{"formula": "β-Si3N4", "sg": "P6_3/m, no. 176", "case": "silicon-site technetium, spin-polarized, total moment 1 μB at charge state +2 and 2 μB at charge state +1", "xc": "HSE06", "remark": "such values missed their lab check", "Franck–Condon relaxation energy in charge state +2 after a vertical transition from charge state +1 [eV]": 0.69, "dimensionless Huang–Rhys coupling constant S for the defect relaxing in charge state +2 from its charge +1 geometry": 13, "1D effective phonon energy ħΩ, charge +2, +2/+1 CCD [meV]": 43, "Franck–Condon relaxation energy in charge state +1 after a vertical transition from charge state +2 [eV]": 0.72, "dimensionless Huang–Rhys coupling constant S for the defect relaxing in charge state +1 from its charge +2 geometry": 13, "1D effective phonon energy ħΩ, charge +1, +2/+1 CCD [meV]": 44}
{"formula": "4H-SiC", "case": "silicon-oxygen pair (Si_C–O_i), quasi-cubic C site, spin moment 1 μB in charge state +1 and 0 μB in charge state 0", "xc": "DD-r²SCAN", "remark": "one charge is never the lowest (negative U); such values missed their lab check", "Franck–Condon relaxation energy in charge state +1 after a vertical transition from charge state 0 [eV]": 0.69, "dimensionless Huang–Rhys coupling constant S for the defect relaxing in charge state +1 from its charge 0 geometry": 19, "1D effective phonon energy ħΩ, charge +1, +1/0 CCD [meV]": 34, "Franck–Condon relaxation energy in charge state 0 after a vertical transition from charge state +1 [eV]": 0.91, "dimensionless Huang–Rhys coupling constant S for the defect relaxing in charge state 0 from its charge +1 geometry": 20, "1D effective phonon energy ħΩ, charge 0, +1/0 CCD [meV]": 43}
{"formula": "hexagonal La2O3", "sg": "P-3m1", "case": "Co on La's site, net spin 5 μB at charge +3 and 6 μB at charge +2", "xc": "HISS", "remark": "the same atoms are lower as another defect; may be a broken-symmetry spin state; the spin is unsure; such values missed their lab check", "Franck–Condon relaxation energy in charge state +3 after a vertical transition from charge state +2 [eV]": 1.14, "dimensionless Huang–Rhys coupling constant S for the defect relaxing in charge state +3 from its charge +2 geometry": 42, "1D effective phonon energy ħΩ, charge +3, +3/+2 CCD [meV]": 22, "Franck–Condon relaxation energy in charge state +2 after a vertical transition from charge state +3 [eV]": 1.24, "dimensionless Huang–Rhys coupling constant S for the defect relaxing in charge state +2 from its charge +3 geometry": 42, "1D effective phonon energy ħΩ, charge +2, +3/+2 CCD [meV]": 25}
{"formula": "2H-AlN", "case": "gallium-vacancy pair (Ga_Al–v_Al), M_tot = 1 μ_B at q = -2, M_tot = 0 μ_B at q = -3, metastable state at q = -2", "xc": "HSE06", "remark": "such values missed their lab check", "Franck–Condon relaxation energy in charge state -2 after a vertical transition from charge state -3 [eV]": 0.69, "dimensionless Huang–Rhys coupling constant S for the defect relaxing in charge state -2 from its charge -3 geometry": 14, "1D effective phonon energy ħΩ, charge -2, -2/-3 CCD [meV]": 41, "Franck–Condon relaxation energy in charge state -3 after a vertical transition from charge state -2 [eV]": 0.80, "dimensionless Huang–Rhys coupling constant S for the defect relaxing in charge state -3 from its charge -2 geometry": 15, "1D effective phonon energy ħΩ, charge -3, -2/-3 CCD [meV]": 45}
{"formula": "diamond cubic Si", "case": "platinum-silicon pair (Pt_Si–Si_i), spin-polarized, total moment 1 μB at charge state +1 and 0 μB at charge state 0", "xc": "HISS", "remark": "it has rearranged away from the named sites; such values missed their lab check", "Franck–Condon relaxation energy in charge state +1 after a vertical transition from charge state 0 [eV]": 0.14, "dimensionless Huang–Rhys coupling constant S for the defect relaxing in charge state +1 from its charge 0 geometry": 7.8, "1D effective phonon energy ħΩ, charge +1, +1/0 CCD [meV]": 18, "Franck–Condon relaxation energy in charge state 0 after a vertical transition from charge state +1 [eV]": 0.17, "dimensionless Huang–Rhys coupling constant S for the defect relaxing in charge state 0 from its charge +1 geometry": 9.5, "1D effective phonon energy ħΩ, charge 0, +1/0 CCD [meV]": 18}
{"formula": "monoclinic ZrO2", "sg": "P2_1/c, no. 14", "case": "zirconium-site platinum, M_tot = 1 μ_B at q = -1, M_tot = 0 μ_B at q = -2, metastable state at q = -2", "xc": "r2SCAN", "remark": "one charge is never the lowest (negative U); such values missed their lab check", "Franck–Condon relaxation energy in charge state -1 after a vertical transition from charge state -2 [eV]": 1.16, "dimensionless Huang–Rhys coupling constant S for the defect relaxing in charge state -1 from its charge -2 geometry": 29, "1D effective phonon energy ħΩ, charge -1, -1/-2 CCD [meV]": 34, "Franck–Condon relaxation energy in charge state -2 after a vertical transition from charge state -1 [eV]": 0.97, "dimensionless Huang–Rhys coupling constant S for the defect relaxing in charge state -2 from its charge -1 geometry": 29, "1D effective phonon energy ħΩ, charge -2, -1/-2 CCD [meV]": 27}
{"formula": "monoclinic Ga2O3", "case": "tin-vacancy pair (Sn_Ga–v_O), on an Ga site with 6 O neighbours (mean 2.00 Å) and an O site with 4 Ga neighbours (mean 2.01 Å), total moment 1 μB at q = +2 and 0 μB at q = +1, metastable geometry at q = +2 and +1", "xc": "HISS", "remark": "one charge is never the lowest (negative U); the pair isn't bound at some charges; such values missed their lab check", "Franck–Condon relaxation energy in charge state +2 after a vertical transition from charge state +1 [eV]": 1.47, "dimensionless Huang–Rhys coupling constant S for the defect relaxing in charge state +2 from its charge +1 geometry": 52, "1D effective phonon energy ħΩ, charge +2, +2/+1 CCD [meV]": 24, "Franck–Condon relaxation energy in charge state +1 after a vertical transition from charge state +2 [eV]": 1.33, "dimensionless Huang–Rhys coupling constant S for the defect relaxing in charge state +1 from its charge +2 geometry": 49, "1D effective phonon energy ħΩ, charge +1, +2/+1 CCD [meV]": 23}
{"formula": "monoclinic HfO2", "case": "vacancy-hydrogen pair (v_O–H_i), O site surrounded by 4 Hf atoms averaging 2.20 Å away, m_tot(q = -1) = 0 μB, m_tot(q = -2) = 1 μB", "xc": "HISS", "remark": "such values missed their lab check", "Franck–Condon relaxation energy in charge state -1 after a vertical transition from charge state -2 [eV]": 0.85, "dimensionless Huang–Rhys coupling constant S for the defect relaxing in charge state -1 from its charge -2 geometry": 22, "1D effective phonon energy ħΩ, charge -1, -1/-2 CCD [meV]": 30, "Franck–Condon relaxation energy in charge state -2 after a vertical transition from charge state -1 [eV]": 0.76, "dimensionless Huang–Rhys coupling constant S for the defect relaxing in charge state -2 from its charge -1 geometry": 20, "1D effective phonon energy ħΩ, charge -2, -1/-2 CCD [meV]": 29}